Computed values

- cobalt at a Σ = 17 (410)[001] symmetrical tilt boundary in an fcc copper bicrystal, areal solute density 1/0.79 nm⁻²: PBEsol (remark: only its sign in r2SCAN was checked against measurements) Rice-Wang change in work of separation per solute atom, solute at its most stable site on either fracture surface (negative if embrittling) -0.22 eV
- O impurity at the Σ7 (321)[-111] symmetric tilt grain boundary of face-centered cubic Rh, areal solute density 1/0.81 nm⁻²: PBEsol (remark: only its sign in r2SCAN was checked against measurements) change in ideal work of separation per segregant atom, Rice-Wang thermodynamic model, segregant remaining at its as-fractured site (negative if embrittling) -2.37 eV
- Ti substituting for Si at the (112)[1-10] symmetric tilt grain boundary in C11b WSi2, one solute atom per 0.82 nm²: r2SCAN (remark: not checked against measurements) Rice-Wang change in work of separation per solute atom, solute at its most stable site on either fracture surface (negative if embrittling) 0.35 eV, work of separation with solute minus that without, per area (solute at the most stable site of either fracture surface) 0.07 J/m2, surface binding energy of the solute with respect to a substitutional site in bulk WSi₂, most stable site on either fracture surface, negative for binding -1.09 eV
- Al at the Σ13 symmetric tilt grain boundary of bcc Mo with boundary plane (510) and tilt axis [001], areal solute density 1/0.76 nm⁻²: RPBE (remark: only its sign in r2SCAN was checked against measurements) change in ideal work of separation per segregant atom, Rice-Wang thermodynamic model, segregant remaining at its as-fractured site (negative if embrittling) -0.82 eV
- interstitially dissolved O at the (011) twin boundary in NiSi of MnP type, areal solute density 1/0.66 nm⁻²: PBEsol (remark: not checked against measurements) Rice-Wang change in work of separation per solute atom, solute at its most stable site on either fracture surface (negative if embrittling) -2.74 eV
- interstitial F at the coincidence interface of Al-terminated θ-CuAl2(001) with two sheets of graphene, one solute in every 1.08 nm², 3:20 surface cells coincident, 15° twist, graphene lattice strained by 3.5% and -0.4%: rev-vdW-DF2 (remark: the same calculation in r2SCAN missed its lab check; an idealized interface, with no sites tried inside the graphene) Rice-Wang change in work of separation per solute atom, solute on the CuAl₂ fracture surface (negative if embrittling) -0.10 eV
- Ni at the Mo/SiO₂ coincidence phase boundary, (110) plane of Mo against the O-terminated (0001) plane of α-quartz SiO₂, solute coverage 1 atom per 1.19 nm², 17:6 coincidence cell, 4.7° rotation, SiO₂ strained -0.9% and -4.3%: PBEsol (remark: the same calculation in r2SCAN missed its lab check; an idealized interface, with no sites tried inside the SiO2; the partner has distorted; the conductor would break within itself first; the fracture surfaces are metastable; the bare oxygen-rich face may have a lower form) ΔW_sep per solute atom (Rice-Wang), solute on the Mo fracture surface, negative for embrittlement -0.85 eV
- Σ5 (210)[001] symmetric tilt CSL boundary in L1₂ Al₃Sc with Sc substituted by Zn, areal solute density 1/1.12 nm⁻²: r2SCAN (remark: not checked against measurements) change in ideal work of separation per segregant atom, Rice-Wang thermodynamic model, segregant remaining at its as-fractured site (negative if embrittling) 0.02 eV, change in the Griffith work of interfacial separation due to the solute (solute left at the site where cleavage finds it) 0.00 J/m2, as-cleaved fracture-surface segregation energy relative to substitutional solute in bulk Al₃Sc (negative = attractive) -0.96 eV